First-principles data

crystal; space group; theory; remark; formation energy per atom [eV/atom]; experiment
intermetallic Pd6In3HfGa2; Cmmm, no. 65; SevenNet-0 (machine-learned potential); -; -0.60; -
intermetallic Mg4LaCd; P4/mmm, no. 123; DFT-PBEsol; -; -0.08; -
LiGeNO; R3m; DFT (LDA); doubtful: it includes the strain energy of another functional's geometry; -1.42; -
rubidium scandium cadmium fluoride (RbScCdF6); P312, no. 149; PET-MAD-S 1.6 (machine-learned potential); -; -3.42; -
ZrPtS2Te2; P3m1, no. 156; DFT (LDA); doubtful: it includes the strain energy of another functional's geometry; -0.93; -
tantalum niobium molybdenum carbide (TaNbMo2C3); R3m, no. 160; rev-vdW-DF2; doubtful: it includes the strain energy of another functional's geometry; -0.28; -
ordered PbSe0.5Te0.5; C2/m, no. 12; DFT-PBEsol; -; -0.45; -
rubidium thallium indium bromide (Rb2TlInBr4); P2/m, no. 10; DFT (LDA); doubtful: it includes the strain energy of another functional's geometry; -1.39; -
Nb2Si3C5; R3m, no. 160; OFR2; -; -0.08; -
cadmium silver vanadium sulfide (CdAg2VS4); I-4, no. 82; WC; doubtful: it includes the strain energy of another functional's geometry; -0.48; -
WRh2Cu; I4/mmm; RPA@r2SCAN; -; -0.14; -
Rb2Zn2OSe2; C2/m, no. 12; r2SCAN+rVV10; doubtful: it includes the strain energy of another functional's geometry; -1.31; -
intermetallic Ir8PdPt; P4/m, no. 83; PET-OMat-S (machine-learned potential); -; 0.06; -
intermetallic Fe2Ni2Al; R-3m, no. 166; optB86b-vdW; -; -0.22; -
intermetallic Y2Ru3Ni; R-3m, no. 166; optB88-vdW; doubtful: it includes the strain energy of another functional's geometry; -0.41; -
strontium peroxide (SrO2); P42/mnm, no. 136; BEEF-vdW; -; -1.94; SrO2 (I4/mmm): formation enthalpy -633.4 kJ/mol (298 K)
tantalum tungsten nitride (TaWN); P31m, no. 157; r2SCAN-L; -; -0.52; -
AlSb2O4Br; P4/mmm, no. 123; MACE-MPA-0 (machine-learned potential); -; -1.70; -
BaHfAu2Ga2; P-6m2; DFT-PBEsol; -; -0.63; -
cesium magnesium zirconium sulfide (Cs2Mg3Zr2S8); P-1, no. 2; MACE-MPA-0+D3(BJ) (machine-learned potential); -; -1.52; -
AgTaF6; P42/mcm; DFT-PBEsol; -; -2.68; -
Ta2V4C3; P3m1; DFT-PBEsol; -; -0.53; -
sodium strontium tin bromide (Na2SrSnBr6); R3, no. 146; r2SCAN+SOC; -; -1.78; -
intermetallic V2CuAl; P4/mmm, no. 123; AM05; -; -0.14; -